Task: estimate the r2SCAN meta-GGA result for Si,C-codoped wurtzite Al0.67Sc0.33N with 8.33% of the cation sites occupied by Si and 8.33% of the anion sites by C (σ = 0, monodomain, single SQS configuration, Al28Sc16Si4C4N44) (remark: not checked against measurements).
Answer: piezoelectric modulus e33 2.69 C/m2, piezoelectric modulus e31 -0.76 C/m2, piezoelectric modulus e15 -0.21 C/m2 and e31,f -2.38 C/m2

Q: What does LAK give for a V_N defect in the TiN(001)–m-HfO2(010)–TiN(001) sandwich (electrode site coordinated to 6 Ti, 4.2 Å in from interface 1, density per area 9.4×10¹³ cm⁻²) (remark: one site in one model; only its sign was checked against measurements)?
A: The electron barrier shift (positive for an increase in effective work function) is 0.01 eV.

Task: estimate the scalar-relativistic r2SCAN result for an isolated neutral Rb–I atom pair (for the lowest-energy unrestricted determinant found).
Answer: net number of unpaired electrons at 2.2 Å 0.00, net number of unpaired electrons at 2.4 Å 0.00 and net number of unpaired electrons at 2.6 Å 0.00

Q: What does r2SCAN on r2SCAN+rVV10 geometries give for the 10-cation-layer brookite TiO2(100) slab in vacuum (indexing cell: 9.2 × 5.4 × 5.1 Å, adsorbates: none) (remark: not checked against measurements)?
A: The surface energy γ (mean of both faces) is 1.2 J m-2 and the magnitude of the vacuum-level step across the film is 0.02 eV.

Q: What does HSEsol give for a Vac(Ga)-Vac(O) pair in monoclinic ZnGaInO4 (space group P2/m, no. 10) (cations ordered, energetically most favourable configuration at each charge) (remark: not checked against measurements)?
A: The Ω_rel at q = 0 is 3.3 Å3.

Task: estimate the r2SCAN meta-GGA result for Co-doped m-Hf0.5Zr0.5O2 (P21/c), 6.25 cat% Co, with 3.12% compensating O vacancies (fully relaxed, single Hf15Zr15Co2O62 SQS) (remark: not checked against measurements).
Answer: relative energy (polar Pca2_1 phase = 0) -57.7 meV per formula unit

Task: estimate the transition-state theory on rev-vdW-DF2//r2SCAN+rVV10 result for H2O adsorbed on a full inhibitor layer of ethanethiol (bound by EtSH → C2H5S* + ½ H2; 6.3 per nm²) on bare Ru(0001) (1.57 nm² cell, gas at 10 Pa) (remark: r2SCAN+rVV10 missed its lab check on layers' densities and losses).
Answer: common logarithm of the fraction of sites occupied by the intact molecule at equilibrium at 250 °C, disregarding reactions -11.6

Q: What does HSE06 ΔSCF on r2SCAN+rVV10 geometries give for a surface Si atom (bonded to 2 O and C, and to Cl of the adsorbate; 1.9 Å below the adsorbate-free surface's top heavy atom) beside reacted HfCl4 (split into Cl3Hf (on O) and Cl (on Si)) on amorphous SiO2 surface with Si-CH3 species at an areal density of 4.1 nm⁻² (at a coverage of 0.69/nm²) (remark: its lab check passed, but had no case like this; one small patch, and a learned potential made the glass; other products may be lower)?
A: The Si 2p3/2 binding energy (referenced to the vacuum level of the adsorbate-free surface, calibrated to one measured line) is 107.64 eV and the Si 2p3/2 relative binding energy (substrate line set to zero) is -0.46 eV.

Task: estimate the ωB97M-V/C-PCM//B3LYP-D4 result for the aqueous oxidation of the Ge-Si bond of Ge(SiH3)(OH)2-SiH3 (a cluster model of SiGe) by HO2⁻ (1 further explicit water, etchant at 1 mol/L, an alternative to the lowest path found, multistep oxidation) (remark: this method missed its lab check; rough, as a constrained structure stands in for a saddle; with so few waters the separated reactants lie too high, so the etchant seems too reactive; ωB97M-V's barriers for Ge and SiGe are far above those from measured etch rates).
Answer: activation free energy at 25 °C (largest rise from the reactants or any earlier minimum) 44.2 kJ/mol

Q: What does DD-r2SCAN give for a Zn(Si)-O(i) pair in diamond cubic Si (space group Fd-3m, no. 227) (most favourable atomic arrangement for each defect charge)?
A: The Ω_rel at q = 0 is 6.3 Å3, the minimum dE_f/dε over defect orientations for biaxial tensile strain in the (001) plane, charge state 0 is -119 meV/%, the max. slope of formation energy vs. (001) biaxial tensile strain across orientational variants of the defect, charge 0 is 92 meV/%, the lowest slope of formation energy vs. tensile strain among defect orientations, uniaxial stress along [110], charge 0 is -73 meV/% and the rate of change of the formation energy with uniaxial-stress tensile strain along [110], q = 0, highest value over orientations is 159 meV/%.

Task: estimate the r2SCAN+rVV10 result for polar Pca2₁ HfO2 containing Cd on 3.12% of cation sites together with compensating O-site vacancies on 1.56% of O sites (fully relaxed, single Hf31CdO63 SQS) (remark: not checked against measurements).
Answer: unit-cell edge length a 5.233 Å, b 5.018 Å and lattice parameter c 5.062 Å

Task: estimate the r2SCAN+rVV10 result for tetragonal (P42/nmc) HfO2 with Y on 6.25% of the cation sites and compensating vacancies on 1.56% of the O sites (clamped to the polar phase's (001) plane at +1% biaxial strain, in its own lowest orientation, one quasi-random Hf30Y2O63 cell) (remark: not checked against measurements; the tetragonal cell is distorted, and is tetragonal only on average).
Answer: shortest pseudocubic lattice parameter 5.085 Å, intermediate pseudocubic lattice parameter 5.092 Å and longest pseudocubic lattice constant 5.297 Å

Q: What does ωB97M-V/C-PCM//B3LYP-D4 give for H3O⁺-assisted hydrolysis of In(OH)2(H2O)–AsH2 (a cluster mimicking InAs) at the In–As bond in water (with 3 extra water molecules treated explicitly, 1 mol L⁻¹ etchant, via hydrolysis) (remark: this method missed its lab check; includes the metal's uptake of water; the metal may hold too few waters)?
A: The G(reactant complex) − G(separated reactants) at 25 °C is -52.4 kJ/mol, the Gibbs energy of the first transition state relative to the separated reactants (3 H transfers, 25 °C) is 72.0 kJ/mol, the relative Gibbs free energy of the intermediate at 25 °C (bond not yet cleaved, nothing new on the metal centre apart from water, separated reactants = 0) is 21.9 kJ/mol, the ΔG of TS2 vs. separated reactants (In–As cleavage, 25 °C) is 24.9 kJ/mol and the ΔG of the product complex vs. separated reactants (25 °C) is 24.2 kJ/mol.

Task: estimate the r2SCAN meta-GGA result for polar Pca2₁ HfO2 containing Al on 6.25% of cation sites together with compensating O-site vacancies on 1.56% of O sites (ε = -2% (biaxial), (001) film, Hf30Al2O63 SQS supercell, uniform P reversal, oxygen moving across the cation planes via a Pbcm structure) (remark: not checked against measurements).
Answer: ΔEsw (switching barrier) 146.9 meV per formula unit, energy offset of the reversed-polarization state from the starting state, without dopant migration 14.8 meV per formula unit and half the switched polarization along c 71.5 μC/cm²

Task: estimate the PBEsol on r2SCAN+rVV10 geometries result for RP Ca3Zr2O7 (fully relaxed, space group Cmc2_1, axes of the ideal Ruddlesden-Popper cell with a ≤ b) (remark: not checked against measurements).
Answer: mean Born effective charge Z*aa of Ca 2.36 e, average Born dynamical charge of Ca along b 2.36 e, average Born effective charge of Ca along the c axis 2.48 e, mean Born effective charge Z*aa of Zr 5.74 e, average Born dynamical charge of Zr along b 5.74 e and average Born effective charge of Zr along the c axis 5.21 e

Q: What does transition-state theory on HSE06-D3(BJ)//r2SCAN+rVV10 give for the reaction [C2H3O2]* + Ru(EtCp)2 → EtCp* + [C2H3O2]Ru(EtCp) (Ru(EtCp)2 = bis(ethylcyclopentadienyl)ruthenium) at a full inhibitor layer of acetic acid (bound by AcOH + OH* → C2H3O2* + H2O; 3.4 per nm²) on W native oxide, modeled as a-WO3 with 4.1 OH/nm² (cell footprint 1.46 nm², gas pressure set to 10 Pa) (remark: not checked against measurements; from a constrained structure, not a true saddle; its electronic state is in doubt; one patch of a glass that a learned potential made; with estimated vibrations)?
A: The log₁₀ of the net reaction rate per surface site (s⁻¹) at 150 °C, side reactions ignored is -35.0, the log₁₀ of the net reaction rate per surface site (s⁻¹) at 250 °C, side reactions ignored is -27.7 and the log₁₀ of the net reaction rate per surface site (s⁻¹) at 350 °C, side reactions ignored is -22.9.

Q: What does r2SCAN+rVV10 give for the reaction Si2H6(g) → SiH3* + SiH3* (dissociative adsorption; SiH3 goes to the Si atom and SiH3 to the Ge atom) at two neighbouring rebonded atoms at a step's foot (bare Si and bare Ge) on 2×1-reconstructed Si(001) with rebonded SB steps, otherwise H-terminated (4.73 nm² slab cell) (remark: this method missed its lab check on barriers)?
A: The activation barrier relative to the adsorbed state is 0.35 eV, the transition state energy with respect to the isolated reactants is -0.17 eV and the Ea,rev is 2.35 eV.

Q: What does r2SCAN ΔSCF on r2SCAN+rVV10 geometries give for a surface In atom (bonded to 3 P, and to Cl of the adsorbate; 0.4 Å below the adsorbate-free surface's top heavy atom; one of 2 alike) beside intact adsorbed HfCl4 on clean (110)-oriented InP surface (at a coverage of 0.68/nm²) (remark: its lab check passed, but had no case like this)?
A: The In 3d5/2 relative binding energy (substrate line set to zero) is 0.07 eV, the initial-state contribution to the In 3d5/2 core-level shift relative to the substrate peak is -0.15 eV and the final-state (screening) contribution to the In 3d5/2 binding energy shift from the substrate line is 0.22 eV.

Task: estimate the r2SCAN+rVV10 result for tetragonal (P42/nmc) HfO2 (clamped to the polar phase's (001) plane at +1% biaxial strain, in its own lowest orientation) (remark: this method missed its lab check).
Answer: energy relative to the polar orthorhombic Pca2_1 film 86.4 meV per formula unit

Task: estimate the r2SCAN+rVV10 on rescaled rev-vdW-DF2 geometries result for one C atom filling a monovacancy 3.0 Å beneath the Mo(100) surface (C shifts off the site during geometry optimization) (remark: the same calculation in rev-vdW-DF2 missed its lab check on pure metals).
Answer: substitutional incorporation energy (C supplied by gaseous CH4 minus 2 H2, displaced Mo going to crystalline Mo) 3.94 eV and energy of segregation from the corresponding site 4.6 Å deep to this site (negative if favorable) -0.23 eV

Q: What does r2SCAN+rVV10 give for SiH3/hydroxylated α-Al2O3(0001), bridging OH density 15.3 nm⁻² (molecular adsorption, coverage 0.73 nm⁻²)?
A: The shortest nonbonded Si···O distance between adsorbate Si and surface O is 2.94 Å and the maximum change in Si–H bond length upon adsorption is 0.005 Å.

Q: What does ωB97M-V//ωB97X-D3(BJ) give for the gas-phase dissociative electron attachment e⁻ + SnHMe → SnMe + H⁻ (remark: not checked against measurements)?
A: The thermochemical reaction threshold ΔE(0 K) is 1.83 eV.

Q: What does PBEsol + Boltzmann transport with a constant mean free path give for monoclinic PtCaSi (space group P21/c, no. 14) (DFT-r2SCAN optimised structure, b0 < a0 < c0) (remark: the same calculation in r2SCAN missed its lab check; a component's sign depends on the scattering that is assumed)?
A: The 295 K ordinary Hall coeff. (low field, avg. over directions, − for electrons, + for holes) is 2.31 ×10⁻¹⁰ m³/C.

Q: What does ωB97M-V//PBE0-D3(BJ) give for the gas-phase reaction BBr3(CO) → BBr3 + CO (remark: this method missed its lab check)?
A: The reaction enthalpy for bond cleavage at 298 K is 1.1 kJ/mol, the reaction Gibbs free energy at 298 K and 1 bar is -42 kJ/mol, the reaction Gibbs free energy at 500 K and 1 bar is -73 kJ/mol and the reaction Gibbs free energy at 700 K and 1 bar is -103 kJ/mol.

Task: estimate the DLPNO-CCSD(T)/CBS//B3LYP-D4 plus ωB97M-V/SMD solvation result for the Si–Cl bond-breaking reaction in the aqueous acid hydrolysis of SiCl(OH)2-Cl by H3O⁺ (with 3 extra explicit water molecules and 1 M etchant, via an associative route) (remark: this method missed its lab check; probably too high, as the hydronium must stay beside the bond).
Answer: activation free energy at 25 °C (largest rise from the reactants or any earlier minimum) 72.0 kJ/mol and log10 of the per-bond transition state theory rate in s⁻¹ at 25 °C in 1 M etchant 0.2

Q: What does LAK on r2SCAN geometries give for a Zn atom (bonded to 4 O; 3.15 Å from the defect) at an O vacancy holding one H (charge +1; as H on metal; the missing O was bonded to 1 In, 1 Ga and 2 Zn; nearest metals Zn at 1.6 Å, In at 2.0 Å, Ga at 2.5 Å, Zn at 3.1 Å and Zn at 3.3 Å) in amorphous In-Ga-Zn-O (In:Ga:Zn = 1:1:2) (remark: such values missed their lab check; a learned potential made the glass; includes a lasting rearrangement of the glass)?
A: The zinc-67 quadrupolar coupling C_Q is -11.8 MHz.

Q: What does r2SCAN on HSE06 geometries give for Zn on Si's site in Si2N2O (space group Cmc21) (charge +1, spin 3/2, about C1 symmetry, nucleus: N with 2 Si at 1.74 to 1.75 Å and 1 Zn at 1.97 Å, with the most spin, mean of 2 alike) (remark: not fully relaxed)?
A: The ¹⁴N quadrupole coupling constant e²qQ/h is 4.26 MHz and the N↑ − N↓ in the atom's Voronoi cell is 0.769 electrons.

Q: What does rev-vdW-DF2 give for the reaction cyclo[CH2CH2CH2CH2CH]* → cyclo[CH2CH2CH2CHCH]* + H* on Si-terminated C54-TiSi2(111) (remark: not checked against measurements)?
A: The reaction energy with each species adsorbed separately is 0.39 eV.

Task: estimate the harmonic transition-state theory on RPBE//rev-vdW-DF2 result for the reaction AlH3Br* + ScBr2* → AlH2Br* + ScHBr2* on Al/Sc-terminated Al3Sc(111) (remark: further bonds break past the saddle).
Answer: log10 of the site-normalized backward rate constant in s⁻¹ at unit coverages, 300 °C 10.3

Task: estimate the PBEsol on r2SCAN geometries result for Pb substituting for Rh at an intrinsic stacking fault (ISF) on (111) in cubic Rh (space group Fm-3m, no. 225) (remark: not checked against measurements).
Answer: E_seg at the site nearest the fault plane, negative for binding -0.094 eV

Q: What does ωB97X-D3(BJ) give for the prereaction complex for the ligand exchange Ti(CH3)Cl3(g) + AlH3(g) → TiHCl3(g) + AlH2(CH3)(g) (total electron spin 0)?
A: The length of the Ti–C bond that is cleaved in the reaction is 2.04 Å, the Mayer bond order (MBO) of the Ti–C bond cleaved during the reaction is 1.19, the length of the Al–H bond that is cleaved in the reaction is 1.70 Å, the Mayer bond order (MBO) of the Al–H bond cleaved during the reaction is 0.42, the d(Ti–H) for the bond formed by the reaction is 1.80 Å and the Mayer bond order of the new Ti–H bond made by the reaction is 0.52.

Task: estimate the DD-r2SCAN result for Ag(Ga) in β-Ga2O3 (space group C2/m, no. 12) (Ga site with O coordination number 6 and average bond distance 2.00 Å, supercell moment 0 μB for charge +2, 1 μB for charge +1) (remark: a lower electronic state was found; such values missed their lab check).
Answer: Franck–Condon relaxation energy in charge state +2 after a vertical transition from charge state +1 1.01 eV, dimensionless Huang–Rhys coupling constant S for the defect relaxing in charge state +2 from its charge +1 geometry 20, ħω_eff, charge state q = +2, along the +2/+1 configuration coordinate 43 meV, Franck–Condon relaxation energy in charge state +1 after a vertical transition from charge state +2 1.06 eV, dimensionless Huang–Rhys coupling constant S for the defect relaxing in charge state +1 from its charge +2 geometry 25 and ħω_eff, charge state q = +1, along the +2/+1 configuration coordinate 36 meV